Calculated properties

r2SCAN meta-GGA predicts that host Hf-O bond close to the interface of an amorphous HfO2 film on amorphous In2O3 (2.0 Å into the amorphous HfO2 from interface 1, total charge 0, reaction: among the atoms of Hf-O + HF, a step that breaks O-H and forms O-H) (remark: one path at one site in one model; not checked against measurements) has an energy of the reaction-path starting point relative to the neutral site and HF at infinite separation of -1.07 eV and an energy change from the isolated neutral site and gaseous HF to the final state of -0.56 eV.